Calculated properties

At the GGA-PBE level, an Al-for-Ge substitution (AlGe) in a sheet of germanium selenide (25% Al doping) shows a work function Φ of 3.73 eV.
At the GGA-PBE level, CuPt-ordered In2PAs in R3m shows a lattice parameter a of 4.284 Å, a unit-cell parameter c of 21.00 Å, a ρ of 5.007 g/cc, an average nearest-neighbor distance of 2.602 Å and a min. internuclear distance of 2.579 Å.